When an O atom (in C10H14IrO4; bonded to C and Ir; one of 4 alike) of the adsorbed product of the step N-H* + Ir(acac)3 → N-Ir(acac)2* + Hacac on β-Si$_3$N$_4$(0001) slab terminated by 6.0 NH$_2$ and 6.0 NH per square nanometer of surface (coverage 0.67 per nm²) is calculated with r2SCAN ΔSCF on r2SCAN+rVV10 geometries (remark: not checked against measurements; the product may have lower forms; less sure, as electrons probably drifted into a level that the hole pulls down), the core-level O 1s binding-energy shift (relative to O bonded to C and Ir in gaseous Ir(acac)3) is -0.94 eV and the final-state (screening) part of the O 1s shift (relative to O bonded to C and Ir in gaseous Ir(acac)3) is -0.87 eV.
When randomly placed Zr vacancies in ZrSi2 (Cmcm) (11.8 per 100 lattice sites, or 35% of the Zr sites) is calculated with r2SCAN on PBEsol geometries (remark: many defects may have changed form on relaxing; a cell changed shape, which a film might not allow), the density of states at the Fermi level is 0.35 states/(eV atom).
We ran LAK + Boltzmann transport with a constant relaxation time on TiNiGe (Pnma) (r2SCAN structure, axes b < a < c) (remark: the same calculation in r2SCAN missed its lab check on Hall coefficients for a constant mean free path; so anisotropic that a polycrystal's value can lie far from the mean) and found that its ordinary Hall coefficient for B ∥ a and ω$_{cτ}$ ≪ 1 at 295 K (R$_H$ < 0 for electrons) is -163 ×10⁻¹⁰ m³/C, its ordinary low-field Hall coefficient R$_H$ for B ∥ b at 295 K (negative for electrons) is 50.6 ×10⁻¹⁰ m³/C, its weak-field ordinary Hall constant at 295 K for a c-axis field (positive if hole-like) is 44.4 ×10⁻¹⁰ m³/C and its orientationally averaged weak-field ordinary Hall coefficient at 295 K is -22.6 ×10⁻¹⁰ m³/C.
We ran DFT (r2SCAN) on an In atom (bonded to 6 O; 3.62 Å from the defect) at an O vacancy holding one H (charge +1; as H on metal; the missing O was bonded to 2 Ga and 1 Zn; nearest metals Ga at 1.8 Å, Zn at 2.0 Å, Ga at 2.8 Å, Zn at 3.2 Å and In at 3.3 Å) in InGaZnO$_4$ in the amorphous state (remark: not checked against measurements; a learned potential made the glass; without the cell's charged background, about 0.2 eV higher per unit of positive charge; with the core hole its sign may differ) and found that its initial-state In 1s binding energy relative to the average for indium in the defect-free film is 0.05 eV and its In 1s binding energy shift in the initial-state approximation, relative to the same atom without the defect is 0.03 eV.
When a Cl atom (in Cl5W; bonded to W; Cl-W 2.25 Å; one of 2 alike) of reacted WCl6 (split into Cl5W (on Ir and O) and Cl (on Ir)) on Ir(111)-(2×2)-O (θ = 1/4, fcc sites) (coverage 0.98 per nm²) is calculated with PBEsol ΔSCF on r2SCAN+rVV10 geometries (remark: not checked against measurements; other products may be lower), the Cl 2p3/2 binding energy plus the adsorbate-free surface's work function minus the 2p3/2 binding energy of Cl bonded to W in gaseous WCl$_6$ is -1.82 eV.
We ran r2SCAN+rVV10 on w-Al$_{0.75}$Sc$_{0.25}$N:Gd with Gd at 2.08% of cation sites (stress-free, one quasi-random Al35Sc12GdN48 cell, uniform polarization reversal through the layered hexagonal structure) (remark: not checked against measurements) and found that its energy barrier to polarisation reversal, ΔE$_b$ is 128.0 meV per formula unit and its E$_{reversed}$ − E$_{initial}$ (dopants fixed in place) is 9.6 meV per formula unit.
When substitutional La on the Si site in zinc-blende silicon carbide (neutral, 1 unpaired electron, 1e20 defects/cm³) is calculated with PBEsol (partly with r2SCAN force constants) + T-matrix and Boltzmann transport (remark: the same calculation in r2SCAN missed its lab check; leaves out scattering by the defect's spin or reorientation; may not be converged in the phonon mesh; from a small supercell, whose images affect the defect strongly; sensitive to a small gap between the defect's levels), the LTC at 300 K with a 20 nm boundary MFP is 28.9 W/m-K, the LTC at 300 K with a 100 nm boundary MFP is 61.6 W/m-K and the LTC at 300 K with a 1000 nm boundary MFP is 90.8 W/m-K.
When a pair of neutral Rh and Bi atoms in vacuum (lowest electronic state found, relative to the separate atoms) is calculated with scalar-relativistic ωB97M-V (remark: not checked against measurements), the E$_{int}$ at R = 0.9 Å is 500.0 eV, the E$_{int}$ at R = 1 Å is 318.6 eV and the E$_{int}$ at R = 1.1 Å is 206.7 eV.
We ran PBEsol on r2SCAN+rVV10 geometries on Sc/Ta co-substituted rutile TiO$_2$ (1 Sc and 1 Ta per 8 f.u., each replacing one Ti) (lowest arrangement found, stress-free, space group Cm, the ideal rutile cell's axes a ≤ b) (remark: this method missed its lab check; functionals give different space groups) and found that its high-frequency dielectric constant along a is 6.65, its ε$_∞$ (E ∥ b) is 6.65 and its ε$_∞$ (E ∥ c) is 7.67.
When HfCl4 adsorbed on Cu$_2$O(100) model of the Cu native oxide, with 5.6 bridging OH sites per nm² (1.43 nm² cell) is calculated with rev-vdW-DF2//r2SCAN+rVV10 (remark: not checked against measurements), the non-dissociative adsorption energy (negative if bound) is -1.35 eV.
When the reaction AlH2(iPr-amd)* → AlH2* + iPr-amd* on Al/Co-terminated CoAl(110) (iPr-amd: N,N'-diisopropylacetamidinate) is calculated with rev-vdW-DF2 (remark: this method missed its lab check; only an estimate, as no saddle converged; further bonds break past the saddle), the activation barrier relative to the adsorbed reactant is 3.45 eV and the transition-state energy relative to the gas-phase reactant is -0.47 eV.
We ran r2SCAN + Boltzmann transport on CsCl-type NiAl(110) roughened by a compact island of about half a monolayer of its own atoms (93 Å² surface cell) (remark: this method missed its lab check on pure metals) and found that its 1 − p, with p the Fuchs specularity parameter (0 for specular reflection) is 0.777, its current-direction-averaged slope of film resistivity versus inverse thickness per surface, thick-film limit is 10.75 μΩ cm nm, its thickness-normalized surface resistivity contribution, Δρ·t per surface, thick film, [001] current direction is 8.37 μΩ cm nm and its thickness-normalized surface resistivity contribution, Δρ·t per surface, thick film, [1-10] current direction is 13.14 μΩ cm nm.